an In vacancy with added H near the interface of amorphous HfO2 on amorphous In2O3, 0.8 Å into the amorphous In2O3 from interface 1 | TASK (remark: one site in one model; a metastable level in HSE06; the glass itself may hold the carrier; the same calculation in HSE06 missed its lab check) | (+1/0) charge transition level above the VBM of amorphous In2O3 0.35 eV | (0/-1) charge transition level above the VBM of amorphous In2O3 0.18 eV | (-1/-2) charge transition level above the VBM of amorphous In2O3 0.42 eV